Computed values

We ran r2SCAN on GaN in P63mc (wurtzite structure, in tension along [10-10], other stresses relaxed) and found that its transverse strain (perpendicular to the load and to [-12-10], at 1% tensile strain) is -0.2 %, its transverse strain (perpendicular to the load and to [-12-10], at 2.5% tensile strain) is -0.4 %, its transverse strain (perpendicular to the load and to [-12-10], at 5% tensile strain) is -0.9 %, its transverse strain (perpendicular to the load and to [-12-10], at 7.5% tensile strain) is -1.4 %, its transverse strain (perpendicular to the load and to [-12-10], at 10% tensile strain) is -1.9 % and its transverse strain (perpendicular to the load and to [-12-10], at 12.5% tensile strain) is -2.4 %.
We ran HSE06-D3//r2SCAN+rVV10 on Ru(EtCp)2 adsorbed on amorphous InGaZnO4 with 6.9 OH per nm² (coverage 0.86 per nm², intact) (remark: not checked against measurements; one small patch, and a learned potential made the glass; the surface is metastable, as it has a lower form) and found that its adsorption energy (negative if bound) is -1.38 eV.
We ran r2SCAN+rVV10//rev-vdW-DF2 on Hf(HN(CH3)2)(N(CH3)2)2(NH) adsorbed on Hf/N-terminated HfN(100) (remark: the same calculation in rev-vdW-DF2 missed its lab check; the program warned about an electronic state) and found that its formation energy (against Hf(s), CH4(g), NH3(g) and H2(g)) is 0.22 eV.
We ran ωB97M-V/SMD//B3LYP-D4 with no outer waters on [Cu(H2O)6]2+ in water (octahedral, doublet) and found that its HOMO energy is -11.100 eV, its LUMO energy (may be a diffuse state) is -1.126 eV, its continuum solvation energy is -919.8 kJ/mol and its dipole moment (about the center of mass) is 3.80 D.